DFT results

Formula & Case & Functional & Remark & Formation energy (against Ni(s), CH4(g), NH3(g) and H2(g)) [eV] \\
\hline
Ni(tmeda) adsorbed on Al-terminated Ni2Al3(10-11) & tmeda: tetramethylethylenediamine & r2SCAN+rVV10//rev-vdW-DF2 & the same calculation in rev-vdW-DF2 missed its lab check & 4.54 \\